Calculated properties

crystal  system  functional  remark  result
baddeleyite-type HfO2  O-site Se, 3-coordinate O site, mean O–Hf bond length 2.08 Å, spin-only moments 1 μB (charge +1) and 0 μB (charge 0)  HSE06 hybrid DFT  it has rearranged away from the named sites; one charge is never the lowest (negative U); the host also self-traps holes; such barriers missed their lab check, and real ones can be far lower  Marcus barrier height for hole trapping at the defect with charge 0 0.16 eV
isolated Nb adatom on one pseudomorphic Nb layer grown on W(110)  -  transition-state theory on RPBE with r²SCAN+rVV10's prefactor  not checked against measurements; the added element's arrangement is assumed  jump rate per path along the easiest diffusion direction at 25 °C 2.1e+07 s⁻¹; jump rate per path along the easiest diffusion direction at 100 °C 2.1e+08 s⁻¹; jump rate per path along the easiest diffusion direction at 250 °C 2.9e+09 s⁻¹; jump rate per path along the easiest diffusion direction at 400 °C 1.2e+10 s⁻¹